First-principles data

At the r²SCAN level, ScNbO4 in P-4m2 shows a calculated density of 5.274 g/cm^3, an average nearest-neighbor distance ⟨dNN⟩ of 2.010 Å, a unit-cell parameter a of 3.495 Å, a c lattice constant of 5.201 Å and a mean bond length between the Sc site and its 4 nearest neighbours of 2.050 Å.
According to SCAN+rVV10, GeAs4STe6 in P-3m1 ((0001)-plane biaxial strain: +1.5%) has an E_strained − E_unstrained of 3.574 meV/atom and an avg. in-plane stress (+ = tension) of 1.459 GPa.
According to WC, Ni2GaS3 in Cm (Imm2 order) (remark: doubtful: it includes the strain energy of another functional's geometry) has a ΔE vs. Cc order of 5.535 meV/atom.
According to r²SCAN, Al2CrTa3C2 in P3m1 ((0001)-plane biaxial strain: +2%) has a computed bandgap energy of 0.00 eV.
According to PBEsol, Y3PSb2 in P-3m1 ((0001)-plane biaxial strain: +1.5%) has a computed bandgap energy of 0.00 eV.
At the PBEsol level, AuIr5 in P4/mmm shows a density of states within about 0.2 eV of the Fermi energy of 0.925 states/eV per atom, an arithmetic mean of the Voigt and Reuss shear moduli of 157.0 GPa, a Hill Young's modulus EH of 406.4 GPa, a c11 of 609.9 GPa, a c12 of 180.3 GPa and a c13 of 235.1 GPa.
At the PBEsol level, IrFeBaO6 in P312 (at 1.5 GPa) shows a c44 of 37.27 GPa, a maximum site-projected spin moment of 1.594 Bohr magnetons, a Voigt-Reuss-Hill Poisson ratio ν_VRH of 0.338, a polycrystalline P-wave velocity of 4.980 km/s, a shear sound speed (polycrystalline) of 2.464 km/s and a Debye characteristic temperature from elastic data of 344.2 K.
At the PBEsol level, Ga2Ir2Mg in P4/mbm (at 3 GPa) shows a density of states within about 0.2 eV of the Fermi energy of 0.245 states/eV per atom.